| crystal | case | functional | remark | stable charge across the gap of Si0.25Ge0.75 [e] |
|---|---|---|---|---|
| Ge dangling bond (backed by two Ge and one Si) with added Cl near the interface of SiO2 on relaxed Si0.25Ge0.75(001) | in the Si0.25Ge0.75, 0.5 Å away from interface 2 | r²SCAN | one site in one model; shallow levels aren't counted; a lower structure may be missing | 0.00 |